Crystal  Symmetry  Case  Method  Remark  Result
the reaction Ir(CH2CHCH2)3* → Ir(CH2CHCH2)2(CH2CCH2)* + H* on Ir(111) precovered with 5.0 CH3C per nm²  -  1.61 nm² cell  harmonic transition-state theory on r2SCAN+rVV10//rev-vdW-DF2  the same calculation in rev-vdW-DF2 missed its lab check on clean surfaces' barriers; the barrier may be too low, as DFT didn't follow the whole path  log10 k_fwd (s⁻¹) at 200 °C 10.5; log10 k_fwd (s⁻¹) at 300 °C 11.0; log10 k_fwd (s⁻¹) at 400 °C 11.4; log10(k_rev/s⁻¹) at 300 °C, per site at unit coverages -7.7
monoclinic HfO2  P21/c  Ta on Hf's site next to interstitial H, net spin 0 μB at charge 0 and 1 μB at charge -1  HSE  such barriers missed their lab check, and real ones can be far lower  classical barrier for electron capture at charge state 0 (configuration-coordinate diagram) 0.01 eV; Marcus barrier height for electron trapping at the defect with charge 0 0.01 eV
bare m-ZrO₂(-111) surface  -  C atom (bonded to 3 H and O) of intact adsorbed SiMe3(OMe), areal coverage of 0.75 per square nanometer  r2SCAN+rVV10  at best metastable, as a reacted form is lower  carbon–hydrogen bond length 1.09 Å; carbon–oxygen bond length 1.45 Å; vertical position with respect to the top non-H surface atom prior to adsorption 1.8 Å
TiO₂-terminated tetragonal SrTiO₃(001), initially bare, with 0.8 O per nm² each replaced by 2 F  -  surface unit cell of 1.21 nm²  r2SCAN+rVV10  -  n_bb,broken per simulation cell 0
gas-phase dissociative ionization e⁻ + Ta(NEt)I3 → Ta(NEt)I2⁺ + I + 2 e⁻  -  -  CCSD(T)//ωB97X-D3(BJ)  not checked against measurements  thermodynamic threshold energy at 0 K 10.83 eV
AlH(CH3) adsorbed on Al-terminated RuAl(100) precovered with 2.5 Me-amd per nm²  -  1.61 nm² cell, Me-amd: N,N'-dimethylacetamidinate  optB88-vdW//rev-vdW-DF2  the same calculation in rev-vdW-DF2 missed its lab check on clean surfaces; the clean surface's cell may differ in width  adsorption energy relative to that on the clean surface (positive = destabilized) -0.11 eV
α-cristobalite SiO₂(101) surface with 4.9 single silanol groups per nm²  -  band of the Hf-O stretch of OH bonded to Hf and Zr (mixed with the skeletal bend at Zr bonded to three Cl and two O; one mode per cell) at the reacting site after the step Hf-O-H* + ZrCl4 → Hf-O-ZrCl3* + HCl (earlier: HfCl4 binds at O-H and loses Cl as HCl, then H2O replaces the grafted group's Cl with OH, releasing HCl (three times)), 1.6 nm² supercell  rev-vdW-DF2  the product may have lower forms  mean internuclear distance r of the bonds taking part in the stretch 2.078 Å
A-lanthanum sesquioxide  -  Zr_La–N_O, charge state -2, at the O site with 6 La neighbors at 2.73 Å  r²SCAN  such values missed their lab check, which had only other elements  mean initial-state La 3d binding energy shift of 2 atoms at 2.9 Å from the defect centre, relative to the pristine crystal -0.29 eV; mean initial-state La 3d binding energy shift of 2 atoms at 3.1 Å from the defect centre, relative to the pristine crystal -0.28 eV; initial-state ΔBE(La 3d) vs. defect-free crystal (single atom at r = 4.1 Å from defect center) -0.33 eV; mean initial-state La 3d binding energy shift of 2 atoms at 4.2 Å from the defect centre, relative to the pristine crystal -0.35 eV; initial-state ΔBE(La 3d) vs. defect-free crystal (single atom at r = 4.3 Å from defect center) -0.12 eV; initial-state ΔBE(La 3d) vs. defect-free crystal (single atom at r = 4.9 Å from defect center) -0.39 eV
wurtzite aluminium nitride  -  Ti_Al–Be_Al, charge +1, spin 1/2, about Cs symmetry, nucleus: Al with 4 N at 1.89 to 1.90 Å, 2.84 Å from the atom with the most spin  PBEsol on HSE06 geometries  the isotropic part lacks core polarization  ²⁷Al isotropic hyperfine coupling constant 8.16 MHz; ²⁷Al anisotropic hyperfine constant b (A∥ = a + 2b) 0.48 MHz
wolfram  Im-3m, No. 229  antimony diffusion by exchange with a vacancy, replacing tungsten, with a tungsten-site vacancy as its partner  RPBE on r2SCAN geometries  the same calculation in r2SCAN missed its lab check on differences between solutes  diffusion activation energy at the equilibrium vacancy concentration 4.55 eV; diffusion activation energy at constant vacancy concentration 1.31 eV
wurtzite GaN  P63mc  P on N's site next to a vacancy of N, net spin 0 μB at charge +3 and 1 μB at charge +2  r²SCAN  one charge is never the lowest (negative U); one charge would lose its carrier to a band; such energies were too low in their lab check  E_em^vert (e⁻ capture, initial q = +3) 1.60 eV; vertical photoionization energy for hole emission from charge state +3 0.76 eV
a single Pd adatom at a B step (with a triangular microfacet) of Hf(0001)  -  -  transition-state theory on PBEsol  the same calculation in r2SCAN+rVV10 missed its lab check on barriers  ledge-diffusion hop rate per path along the step bottom at 25 °C 1e+10 s⁻¹; ledge-diffusion hop rate per path along the step bottom at 100 °C 2.6e+10 s⁻¹
Cl-doped HfS₂ (P3̅m1), 1.04% Cl_S, 3.1×10²⁰ cm⁻³  -  layered crystal in bulk form, neutral dopant superlattice, r2SCAN+rVV10 cell parameters of the undoped host, SOC excluded  LAK on r2SCAN+rVV10 geometries  the same calculation in HSE06 missed its lab check  optical effective mass of the undoped host in the rigid-band approximation at the same electron concentration 0.700 m0; rigid-band unscreened plasma energy of the pristine host at equal electron density 0.782 eV
Ni(iPr-amd)2 adsorbed on Ni/Si-terminated NiSi(111) precovered with 3.9 I per nm²  -  1.54 nm² cell, iPr-amd: N,N'-diisopropylacetamidinate  optB88-vdW//rev-vdW-DF2  the same calculation in rev-vdW-DF2 missed its lab check on clean surfaces  E_ad (negative = bound) -1.80 eV
layered hexagonal (held flat) AlN with Mg on 16.7% of the cation sites and Ti on 16.7% of the cation sites  -  clamped to the wurtzite phase's (0001) plane at +3% biaxial strain, one quasi-random Al32Mg8Ti8N48 cell  LDA  not checked against measurements  total energy difference with respect to the wurtzite-phase film 32.7 meV per formula unit
niobium disilicide  P6₂22, No. 180  tantalum diffusion by exchange with a vacancy, replacing niobium, with a niobium-site vacancy as its partner  r²SCAN  not checked against measurements; an upper bound; activation energies built on it missed their lab check  migration energy for three-dimensional diffusion 5.05 eV; E_saddle,max (solute hops) − E_min (solute–vacancy pair) 4.94 eV
hydroxylated α-Al2O3(0001), with 15.3 bridging OH per nm²  -  C atom (bonded to 2 H, O and C; one of 5 alike) of intact adsorbed Ta(OEt)5, coverage 0.73 per nm²  HSE06 ΔSCF on r2SCAN+rVV10 geometries  its lab check passed, but had no case like this  C 1s BE (vs. E_vac of the adsorbate-free surface, one-point calibration to experiment) 290.75 eV
surface reaction Mo(CH₂CHCHCH₂)₃_ads → Mo(CH₂CHCHCH₂)₂(CH₂CHCCH₂)_ads + H_ads on Mo(110) with 1.7 × 10¹⁴ cm⁻² of preadsorbed CH₂CHCHCH₂  -  1.75 nm² surface supercell  r2SCAN+rVV10//rev-vdW-DF2  the same calculation in rev-vdW-DF2 missed its lab check on clean surfaces' barriers  E_a from the adsorbed reactant 0.72 eV
Ge(100)-p(2×2) + 4.7 I/nm², adsorbed on the bare buckled-dimer surface  -  surface unit cell of 1.28 nm²  r2SCAN+rVV10  from a provisional projection  average back-bond ICOHP to Ge before surface modification (bonds that stay intact, surface Ge that receives 1 added I) -4.86 eV; mean ICOHP of the intact Ge–Ge back bonds after modification, for surface Ge bonded to 1 added I -4.89 eV
gaseous AgI  -  name: silver monoiodide  G0W0@ωB97X-D3(BJ)//ωB97X-D3(BJ)  not checked against measurements  ionisation energy of occupied level 1, counted from the highest, degenerate levels grouped 8.8 eV; ionisation energy of occupied level 2, counted from the highest, degenerate levels grouped 9.7 eV; ionisation energy of occupied level 3, counted from the highest, degenerate levels grouped 13.4 eV; ionisation energy of occupied level 4, counted from the highest, degenerate levels grouped 13.6 eV; ionisation energy of occupied level 5, counted from the highest, degenerate levels grouped 19.8 eV
amorphous In-Ga-Zn oxide (In:Ga:Zn = 3:2:1)  -  Zn atom (bonded to 4 O; 3.39 Å from the defect) at an O vacancy holding one H (charge -1; as H on metal; the missing O was bonded to 2 In and 1 Ga; nearest metals In at 1.9 Å, In at 2.1 Å, Ga at 2.4 Å, Ga at 3.3 Å and Ga at 3.4 Å)  r²SCAN  such values missed their lab check; a learned potential made the glass; it may ionize in a larger cell; metals trap two of the electrons, and in HSE06 such forms are almost never as stable as charge +1  nuclear quadrupole coupling constant C_Q of ⁶⁷Zn 7.6 MHz; asymmetry parameter η of the electric field gradient tensor 0.28
one Sc interstitial in hydrogenated amorphous silicon carbide, a-SiC:H, at 42% H  -  charge state +1, E_F at midgap, averaged over the lowest-energy site of each cell  HSE06 on r2SCAN geometries  not checked against measurements; the glass is a bond-switching model; the glass settled further in some cells  formation energy with μ_Sc set to the energy of an isolated Sc atom -3.09 eV
F_O defect in a-In-Ga-O (In/Ga = 1/1)  -  at an O site with original bond lengths of 1.84 and 1.84 Å (Ga–O) and 2.18 Å (In–O)  DD-PBE0  a learned potential made the glass; not checked against measurements; one site in one model; includes a lasting rearrangement of the glass  Fermi level, counted upwards from the conduction band minimum, at which the ion takes two electrons and parts into a neutral O vacancy and a distant ion (charge +1) 0.24 eV
zincblende cadmium(II) telluride  F-43m, No. 216  Cl_Te–Ag_Cd, charge 0, atom: Cl with 3 Cd at 2.75 to 2.76 Å, part of the defect  r²SCAN  -  QTAIM atomic charge of Cl in the ground state -0.68 e